DFT results

Q: What does r2SCAN meta-GGA give for orthorhombic GeSi₂ (Imm2)?
A: The minimum optical phonon frequency ω_min at the Γ point (imaginary modes negative) is 112.5 cm^-1.

Q: What does PET-OMat-S (machine-learned potential) give for cubic V₃Si (P = 12 GPa)?
A: The minimum optical phonon frequency ω_min at the Γ point (imaginary modes negative) is 187.2 cm^-1.

Q: What does DFT-LDA give for CuPt-ordered In₂PAs (R3m)?
A: The minimum optical phonon frequency ω_min at the Γ point (imaginary modes negative) is 46.71 cm^-1.

Task: estimate the DFT (PBEsol) result for rhombohedral GeSi₃ (R3m) (+3% equibiaxial strain in (0001)).
Answer: minimum optical phonon frequency ω_min at the Γ point (imaginary modes negative) 89.90 cm^-1

Q: What does MACE-MPA-0 (machine-learned potential) give for LuScGaAlO6 (Cm)?
A: The minimum optical phonon frequency ω_min at the Γ point (imaginary modes negative) is 97.73 cm^-1.

Q: What does PET-MAD-S 1.6 (machine-learned potential) give for trigonal InGa₃N₄ (P3m1)?
A: The minimum optical phonon frequency ω_min at the Γ point (imaginary modes negative) is 78.62 cm^-1.

Q: What does DFT (PBE) give for tetragonal Zn₂TeSe (P4̄m2) (-1% equibiaxial strain in (100))?
A: The minimum optical phonon frequency ω_min at the Γ point (imaginary modes negative) is 58.16 cm^-1.

Q: What does SevenNet-0 (machine-learned potential) give for rhombohedral Al₂AsSb (R3m) (+1.6% equibiaxial strain in (101̄0))?
A: The minimum optical phonon frequency ω_min at the Γ point (imaginary modes negative) is 65.24 cm^-1.

Q: What does PET-OMat-S+D3(BJ) (machine-learned potential) give for Hf3ZrS7Se (Cm)?
A: The minimum optical phonon frequency ω_min at the Γ point (imaginary modes negative) is 27.08 cm^-1.

Q: What does PET-MAD-S 1.6 (machine-learned potential) give for tetragonal LaAlO₃ (I4/mcm) (ε_[001] = +1.5%, uniaxial)?
A: The minimum optical phonon frequency ω_min at the Γ point (imaginary modes negative) is 28.16 cm^-1.

Q: What does EAM (force field) give for FeCo2Ni (P4mm)?
A: The minimum optical phonon frequency ω_min at the Γ point (imaginary modes negative) is 148.1 cm^-1.

Task: estimate the PBE+D3(BJ) result for Li3SI (R3).
Answer: minimum optical phonon frequency ω_min at the Γ point (imaginary modes negative) 39.59 cm^-1

Q: What does PET-OMAD-S+D3(BJ) (machine-learned potential) give for orthorhombic Cd₄Zn₃S₇ (Imm2)?
A: The minimum optical phonon frequency ω_min at the Γ point (imaginary modes negative) is 34.33 cm^-1.

Q: What does PET-OMat-S (machine-learned potential) give for ZrC (P63/mmc)?
A: The minimum optical phonon frequency ω_min at the Γ point (imaginary modes negative) is 200.2 cm^-1.

Q: What does PET-OMat-S+D3(BJ) (machine-learned potential) give for trigonal Se (P3221) (+1.6% biaxial strain in the (10-10) plane)?
A: The minimum optical phonon frequency ω_min at the Γ point (imaginary modes negative) is 110.0 cm^-1.

Q: What does MACE-MPA-0 (machine-learned potential) give for hexagonal In₂ZrN₂S₂ (P6̄m2)?
A: The minimum optical phonon frequency ω_min at the Γ point (imaginary modes negative) is -190.7 cm^-1.

Task: estimate the MACE-MPA-0 (machine-learned potential) result for trigonal InGa₃Sb₄ (P3m1).
Answer: minimum optical phonon frequency ω_min at the Γ point (imaginary modes negative) 21.31 cm^-1

Q: What does MACE-MPA-0 (machine-learned potential) give for tetragonal CaCuSe₂ (P4/mmm)?
A: The minimum optical phonon frequency ω_min at the Γ point (imaginary modes negative) is 27.36 cm^-1.

Task: estimate the PBEsol+D3 result for Cd2SeTe (Pmn21).
Answer: minimum optical phonon frequency ω_min at the Γ point (imaginary modes negative) 24.00 cm^-1

Q: What does PET-MAD-S 1.6 (machine-learned potential) give for monoclinic InAl₂AsSb₂ (Cm)?
A: The minimum optical phonon frequency ω_min at the Γ point (imaginary modes negative) is 51.37 cm^-1.

Q: What does r2SCAN meta-GGA give for tetragonal Ga₂Al₂PAs₃ (P4̄m2)?
A: The minimum optical phonon frequency ω_min at the Γ point (imaginary modes negative) is 76.47 cm^-1, the average high-frequency dielectric constant is 9.353 and the orientationally averaged refractive index in the long-wavelength limit is 3.058.

Task: estimate the DFT (PBE) result for orthorhombic YNbO₄ (Cmmm).
Answer: minimum optical phonon frequency ω_min at the Γ point (imaginary modes negative) -212.2 cm^-1

Q: What does PET-OMat-S (machine-learned potential) give for nickeline (NiAs) (P6₃/mmc) (P = 2.5 GPa)?
A: The minimum optical phonon frequency ω_min at the Γ point (imaginary modes negative) is 130.7 cm^-1.

Task: estimate the vdW-DF result for hexagonal BN (P6̄m2) (+4.5% biaxial strain in (0001), no Poisson relaxation).
Answer: minimum optical phonon frequency ω_min at the Γ point (imaginary modes negative) 74.76 cm^-1

Task: estimate the DFT (PBEsol) result for trigonal MgZnTe₂ (P3m1) (+1.6% biaxial strain in (0001), no Poisson relaxation).
Answer: minimum optical phonon frequency ω_min at the Γ point (imaginary modes negative) 35.46 cm^-1

Task: estimate the SevenNet-l3i5 (machine-learned potential) result for trigonal CdZrCSe (P3m1) (ε_[0001] = +1%, uniaxial).
Answer: minimum optical phonon frequency ω_min at the Γ point (imaginary modes negative) 69.49 cm^-1

Task: estimate the SevenNet-0 (machine-learned potential) result for tetragonal NaBiTi₂O₆ (I4̄2m).
Answer: minimum optical phonon frequency ω_min at the Γ point (imaginary modes negative) -162.0 cm^-1

Q: What does r2SCAN meta-GGA give for trigonal BaGa₂H₂ (P3̄m1) (ε_[0001] = -1.5%, uniaxial)?
A: The minimum optical phonon frequency ω_min at the Γ point (imaginary modes negative) is 101.5 cm^-1.

Task: estimate the SevenNet-0 (machine-learned potential) result for trigonal Hg₂AsF (P3m1).
Answer: minimum optical phonon frequency ω_min at the Γ point (imaginary modes negative) -51.16 cm^-1

Task: estimate the SevenNet-l3i5 (machine-learned potential) result for cubic LiCaAuAl (F4̄3m).
Answer: minimum optical phonon frequency ω_min at the Γ point (imaginary modes negative) 89.54 cm^-1

Task: estimate the PBE+D3(BJ) result for CuPt-ordered InGaAs2 (R3m) (+2% biaxial strain in the (0001) plane).
Answer: minimum optical phonon frequency ω_min at the Γ point (imaginary modes negative) 46.57 cm^-1

Task: estimate the r2SCAN meta-GGA result for a nanosheet of TiSiTe (in the ZrSiTe lattice).
Answer: minimum optical phonon frequency ω_min at the Γ point (imaginary modes negative) 63.55 cm^-1